| crystal | space group | case | functional | remark | result |
|---|---|---|---|---|---|
| Al₂NP | P3m1 | at a pressure of 5 GPa | HSEsol | - | calculated bandgap 0.22 eV |
| ordered GaTe₀.₂₅Se₀.₇₅ | P3m1 | +1% biaxial strain in (0001), no Poisson relaxation | GW (G0W0@PBE) | - | calculated bandgap 0.95 eV |
| ordered In₀.₂₅Ga₀.₇₅Se₀.₅S₀.₅ | P3m1 | - | HSEsol | - | calculated bandgap 1.72 eV |
| alpha-quartz-type carbon dioxide | - | at a pressure of 2.5 GPa | GLLB-SC | doubtful | direction-averaged hole mass mh (harmonic mean) 1.924 m0 |
| Pt3NiAl4 | R3 | -2.4% biaxial strain in the (0001) plane | EAM (force field) | - | volume 14.6 Å³ per atom |
| Be₄La₂YScO₁₀ | P1 | under uniaxial strain of -2% in the [001] direction | PBEsol | - | calculated Eg (direct) 4.285 eV |
| CaTi₄Se₈ | R3̄m | with the lattice vectors of CaTi₄S₈ | optB88-vdW | - | average DOS within approximately ±0.4 eV of the Fermi level 0.482 states/eV per atom |
| Sn2Si4C5Ge | Pm | +1.2% uniaxial strain along [100] | r2SCAN | - | maximum distance from Sn to its first-shell neighbors 2.426 angstrom; mean ε_trans -0.324 % |
| FePt₆Si | P4/mmm | - | RPBE | - | average DOS within approximately ±0.4 eV of the Fermi level 0.734 states/eV per atom; largest local magnetic moment (spin contribution) 3.270 Bohr magnetons |
| ordered ZnSe₀.₅S₀.₅ | P3m1 | under uniaxial strain of -1% in the [112̄0] direction | PET-OMat-S (machine-learned potential) | - | volume 21.8 Å³ per atom |
| La2CoNbS6 | P4/mmm | - | WC | - | average DOS within approximately ±0.2 eV of the Fermi level 0.618 states/eV per atom; electron spin polarization in an energy window around EF 14.34 % |
| CdHgZnTe3 | Cm | - | r2SCAN | - | direction-averaged hole mass mh (harmonic mean) 0.138 m0 |
| lead iron tantalate | P4/mmm | - | PET-OMat-S (machine-learned potential) | - | volume 13.2 Å³ per atom |
| Nb₄C₃Si MAX phase | - | - | PBEsol | - | unit-cell parameter a 3.151 angstrom; lattice constant c 22.88 angstrom; density 7.355 g/cc; nearest-neighbor distance averaged over all atoms 2.251 angstrom |
| KLiMn₃O₆ | C2 | at a pressure of 12 GPa | PBE+U | - | effective mass of electrons 2.05 m0 |
| Ti4CoNi3Si4 | Pm | +2% biaxial strain in the (001) plane | SCAN | - | average DOS within approximately ±0.4 eV of the Fermi level 0.601 states/eV per atom |